1. amorphous Al2O3 with 7.2 OH groups/nm², C atom (in a molecule with no bond to the surface; bonded to H, 2 C and Ru; C-C 1.41 to 1.42 Å, C-Ru 2.25 Å; one of 6 alike) of intact adsorbed (benzene)(1,3-cyclohexadiene)ruthenium, coverage 0.90 per nm²: PBEsol ΔSCF on r²SCAN+rVV10 geometries (remark: its lab check passed, but had no case like this; one small patch, and a learned potential made the glass; the surface is metastable, as it has a lower form) C 1s binding energy (referenced to the vacuum level of the adsorbate-free surface, calibrated to one measured line) 289.82 eV
2. α-cristobalite SiO2(101) with 4.9 single silanols per nm², C atom (in a molecule with no bond to the surface; bonded to 2 H, O and C; one of 2 alike) of intact adsorbed ethylene glycol, coverage 0.61 per nm²: PBEsol ΔSCF on r²SCAN+rVV10 geometries (remark: its lab check passed, but had no case like this) C 1s binding energy (referenced to the vacuum level of the adsorbate-free surface, calibrated to one measured line) 292.51 eV